DFT results

Calculations on HN(CH3)2 on N-terminated ε-TaN(10-11) with r²SCAN+rVV10//rev-vdW-DF2 (remark: the same calculation in rev-vdW-DF2 missed its lab check) yield an E_ads (negative if bound) of -2.09 eV and a ΔE_form with CH4, NH3 and H2 gases as the energy reference of 0.02 eV.
With ωB97M-V//ωB97X-D3(BJ), we obtain for the gas-phase dissociation SiMeBr⁻ → SiMe + Br⁻ (remark: not checked against measurements) a dissociation energy at 0 K of 1.51 eV.
With RPBE//rev-vdW-DF2, we obtain for the reaction AlF* → Al* + F* on Al/Rh-terminated RhAl(110) (remark: this method puts whole depositions too far uphill) a surface reaction energy ΔE, each adsorbate in its own cell of 1.56 eV.
Calculations on a Ga atom (bonded to 4 O; 2.49 Å from the defect) at interstitial H (charge -1; as a hydroxyl; nearest metals Ga at 2.5 Å, Zn at 2.7 Å, In at 2.8 Å, Ga at 3.4 Å and Zn at 3.6 Å) in amorphous In-Ga-Zn oxide (In:Ga:Zn = 1:1:4) with LAK on r²SCAN geometries (remark: such values missed their lab check; a learned potential made the glass; metals trap two of the electrons, and in HSE06 such forms are almost never as stable as charge +1; includes a lasting rearrangement of the glass) yield a ⁷¹Ga quadrupole coupling C_Q (eQV_zz/h) of 25.5 MHz.
With DFT-r2SCAN, we obtain for Al diffusion via vacancies in niobium(IV) carbide (Fm-3m) (on Nb's site, paired with a vacancy of Nb) a Bader charge of Al in the lowest-energy configuration of 2.47 e, a μ(Al) in the lowest-energy state of 0.0 Bohr magnetons, a ground-state relaxation volume of -5.8 Å3 and a d_min(Al-C) in the lowest-energy configuration of 2.13 Å.
With RPBE, we obtain for a 4-atom Mn cluster on Ru(0001) (lowest form found, unreacted with the surface) (remark: the same calculation in r2SCAN+rVV10 missed its lab check) an E_b = [n E_adatom/slab − E_cluster/slab − (n − 1) E_slab]/n of 0.11 eV, an energy cost of splitting off one atom as an isolated adatom of 0.14 eV, a binding energy per atom relative to free atoms (positive = bound) of 3.17 eV and an E_frag (2 + 2 atoms, fragments adsorbed) of 0.33 eV.
Calculations on the reaction CoCp2* + O* → Co(cyclo[CCHCHCHCH])(Cp)* + OH* on Co(0001) with rev-vdW-DF2 (remark: this method puts whole depositions too far uphill) yield a surface reaction energy ΔE, each adsorbate in its own cell of -1.31 eV.
With scalar-relativistic MP2, we obtain for the Sb–I pair (neutral atoms, isolated) (lowest electronic state found, head-on collision, by centre-of-mass energy) (remark: not checked against measurements) a r_min(E = 1 eV) of 2.132 Å, a r_min(E = 3 eV) of 2.036 Å, a r_min(E = 10 eV) of 1.842 Å, a r_min(E = 30 eV) of 1.593 Å, a r_min(E = 100 eV) of 1.280 Å and a r_min(E = 300 eV) of 1.013 Å.